We ran DD-PBE0 on HSE06 geometries on the hydrogen–hydrogen complex (H_i–H_i) in monoclinic HfO2 (space group P2_1/c, no. 14) (q = +1, S = 1/2, approximately C1 symmetry) (remark: this charge is never the stable one) and found that its net spin on all the H atoms is 0.01 electrons, its net spin on all the Hf atoms is 0.64 electrons and its net spin on all the O atoms is 0.35 electrons.

We ran PBEsol on HSE06 geometries on an interstitial hydrogen atom (H_i) in beta-Si3N4 (charge state 0, total spin S = 1/2, approx. point group C3h) (remark: this charge is never the stable one) and found that its net spin on all the H atoms is 0.77 electrons, its net spin on all the N atoms is 0.22 electrons and its net spin on all the Si atoms is 0.01 electrons.

We ran DD-PBE0 on HSE06 geometries on N on O's site next to interstitial H in HfSiO4 (space group I41/amd) (charge -1, spin 1/2, about C1 symmetry) (remark: this charge is never the stable one) and found that its net spin on all the H atoms is 0.01 electrons, its net spin on all the Hf atoms is 0.69 electrons, its net spin on all the N atoms is 0.00 electrons, its net spin on all the O atoms is 0.26 electrons and its net spin on all the Si atoms is 0.04 electrons.

When the hydrogen–oxygen complex (H_i–O_N) in sinoite (Si2N2O) (q = +1, S = 1/2, approximately C1 symmetry) is calculated with r2SCAN on HSE06 geometries (remark: this charge is never the stable one), the net spin on all the H atoms is 0.83 electrons, the net spin on all the N atoms is 0.10 electrons, the net spin on all the O atoms is 0.07 electrons and the net spin on all the Si atoms is 0.00 electrons.

When the hydrogen–vacancy complex (H_i–V_O) in monoclinic ZrO2 (space group P2_1/c, no. 14) (-2 charge state, spin-1/2, at the O site with 4 Zr neighbors at an average distance of 2.21 Å, near-C1 symmetry) is calculated with DD-PBE0 on HSE06 geometries, the net spin on all the H atoms is 0.02 electrons, the net spin on all the O atoms is 0.26 electrons and the net spin on all the Zr atoms is 0.72 electrons.

When the oxygen–hydrogen complex (O_i–H_i) in ordered Hf0.5Zr0.5O2 (space group Pc, no. 7) (polar orthorhombic, layer-by-layer Hf/Zr ordering on (001), defect charge 0, total spin 1/2, defect point group ≈ C1) is calculated with hybrid DFT (HSE06) (remark: this charge is never the stable one), the net spin on all the H atoms is 0.00 electrons, the net spin on all the Hf atoms is -0.02 electrons, the net spin on all the O atoms is 1.02 electrons and the net spin on all the Zr atoms is -0.01 electrons.

When the hydrogen–vacancy complex (H_i–V_Mg) in magnesium oxide (MgO) (charge state 0, S = 1/2, approximately C_4v symmetry) is calculated with PBEsol on HSE06 geometries (remark: HSE06, which gave the structure, may spread the hole too far), the net spin on all the H atoms is 0.00 electrons, the net spin on all the Mg atoms is -0.01 electrons and the net spin on all the O atoms is 1.01 electrons.

When interstitial H in diamond cubic Si (space group Fd-3m) (charge 0, spin 1/2, about D3d symmetry) is calculated with r2SCAN on HSE06 geometries (remark: this charge is never the stable one; probably depends on the cell's size), the net spin on all the H atoms is 0.06 electrons and the net spin on all the Si atoms is 0.94 electrons.